crystal	symmetry	method	density of states at the Fermi level [per eV per atom]
Ge3 Pd1 Y2	Fmmm	DFT-r2SCAN	0.44